Computed values

SiH3CH3 on Si-terminated MnP-type RhSi(011) (cell axes b < a < c) pre-covered with 12.6 Si/nm² (supercell area of 1.58 nm²) was studied in rev-vdW-DF2 (remark: the search may have missed a lower arrangement of the layer), where its internal C-H bond length of the adsorbate equals 1.10 angstrom, its internal C-Si bond length of the adsorbate equals 1.88 angstrom and its d_max(Si-H) within the adsorbate equals 1.50 angstrom.